Computed values

Crystal	Method	Length of the breaking Si-I bond in the transition state [Å]	ν_imag of the transition state (magnitude, slab frozen) [1/cm]	Total net Bader charge of the adsorbed species in the TS geometry [e]	ΔZPE‡ (forward) [eV]
SiI₃OCH(CH₃)₂_ads → SiI₂OCH(CH₃)₂_ads + I_ads on silicon-terminated TiSi₂(111) with the C54 structure	rev-vdW-DF2	2.66	32	-0.19	-0.02
SiF₃I(ads) → SiF₃(ads) + I(ads) on NiSi(111) with mixed Ni/Si termination	rev-vdW-DF2	2.54	87	-0.18	-0.02
splitting of chemisorbed SiI₂N(CH₃)₂ into adsorbed SiIN(CH₃)₂ and an iodine adatom on Si-terminated WSi₂(112) with the tetragonal structure	rev-vdW-DF2	2.70	9	-0.46	-0.01
the reaction SiI2CH3* → SiICH3* + I* on Si-terminated TiSi(210) (axes b < c < a)	rev-vdW-DF2	3.19	85	-0.68	-0.01
the reaction SiH2I* → SiH2* + I* on Si-terminated CoSi2(111)	rev-vdW-DF2	2.80	30	0.01	-0.01
SiF₂I₂* ⟶ SiF₂I* + I* at the Si-terminated (011) facet of RhSi (MnP structure type, lattice constants b < a < c)	rev-vdW-DF2	2.86	42	-0.31	-0.03
the reaction SiCl2I2* → SiCl2I* + I* on Co/Si-terminated CoSi(100)	rev-vdW-DF2	2.62	49	-0.10	-0.02